| Formula | Case | Theory | Isotropic ¹³C hyperfine coupling constant [MHz] | Axial component b of the carbon-13 hyperfine tensor (A∥ = a + 2b) [MHz] | Integrated spin magnetization in the atom's Voronoi volume [electrons] |
|---|---|---|---|---|---|
| diamond (carbon) | Pd_C center, charge 0, spin 1, about C3v symmetry, nucleus: C with 3 C at 1.50 to 1.51 Å and 1 Pd at 1.85 Å, 1.85 Å from the atom with the most spin | DD-PBE0 on HSE06 geometries | -5.49 | -1.61 | -0.014 |